Computed values

crystal & space group & case & measured & functional & remark & result \\
\hline
Cd3Se2Te & Immm, No. 71 & - & - & DFT (PBEsol) & - & crystal density 7.184 g/cm3; mean distance to the closest neighbouring atom 2.808 Å; length of lattice vector a 4.031 Å; length of lattice vector b 5.802 Å; unit-cell edge length c 12.31 Å; mean Cd-site bond distance (CN = 6) 2.887 Å \\
rock salt CaS & - & ε_[001] = +1%, uniaxial & - & PET-OMAD-S (machine-learned potential) & - & E(ε) − E(0) 0.843 meV/atom; uniaxial tensile stress (negative in compression) 1.190 GPa \\
BaScO2I & Cmcm, No. 63 & - & - & SevenNet-0 (machine-learned potential) & - & volume 25.0 Å3/atom \\
WSSe & R3m, No. 160 & (0001) biaxial strain, ε = +0.75% & - & GFN1-xTB (tight binding) & - & E(ε) − E(0) 1.374 meV/atom; average in-plane stress (tensile positive) 1.641 GPa \\
HfNb2N3 & I4/mmm, No. 139 & ε_[001] = +2%, uniaxial & - & DFT (PBEsol) & - & length of lattice vector a 3.113 Å; unit-cell edge length c 13.61 Å; crystal density 10.23 g/cm3; mean distance to the closest neighbouring atom 2.194 Å; minimum first-shell distance around N 2.190 Å; distance from nitrogen to the furthest atom in its first coordination sphere 2.417 Å \\
S & P3_221, No. 154 & - & S (octahedral (orthorhombic), Fddd): density 2.07 g/cm³ (273 K) & PBE+D3(BJ) & - & crystal density 2.283 g/cm3; mean distance to the closest neighbouring atom 2.088 Å; unit-cell edge length c 4.432 Å; smallest separation between any sulfur atom and another atom 2.088 Å \\
WC-type NbN & P-6m2, No. 187 & at a pressure of 4 GPa & - & DFT (PBEsol) & - & density of states N(E) averaged over approximately E_F ± 0.2 eV 0.118 states/eV per atom \\
SiSn & P63mc & - & - & DFT (PBE) & doubtful: the gap is so narrow that the bands may be crossed or inverted & theoretical E_g (direct) 0.113 eV \\
WMoN2Br2 & P-6m2, No. 187 & - & - & PBE+D3(BJ) & - & E_f 0.23 eV atom⁻¹ \\
Ga3InSb4 & P3m1 & - & - & PET-MAD-S 1.6+D3(BJ) (machine-learned potential) & - & single-crystal elastic constant C44 22.03 GPa; Voigt-Reuss-Hill Poisson ratio ν_VRH 0.264; empirical Vickers hardness estimate 4.092 GPa; isotropic aggregate V_P 3.874 km s⁻¹; transverse acoustic velocity v_T in polycrystalline form 2.194 km s⁻¹; Debye temperature (elastic) 234.0 K \\
BaMn3V4O12 & P1, No. 1 & - & - & PBE+U & - & length of lattice vector a 6.553 Å; length of lattice vector b 6.609 Å; unit-cell edge length c 6.613 Å \\
Na3AgO & Pm-3m, No. 221 & (001) biaxial strain, ε = -2.4% & - & DFT-LDA & without LO-TO splitting & highest Γ-point phonon frequency 441 cm^-1 \\